crystal	symmetry	functional	remark	alloy formation enthalpy from the Immm parent compounds Al3PAs2 and Ga3PAs2 [meV atom⁻¹]
AlGa5P2As4	C2/m	DFT-PBEsol	doubtful: the cell and its end members may not have kept one structure	5.562